Computed values

Compound, Symmetry, System, measured, Method, Computed E_gap [eV]
trigonal BiSbSe2Te, P3m1, at the lattice parameters of InSbSe2Te, "unstrained BiSbSe2Te (phase not stated): band gap 0.3 eV (single crystal, approximate, bulk gap of topological insulator)", HSE12, 0.8
CaPb2SnTe3S, Pm, -, -, HSE, 1.1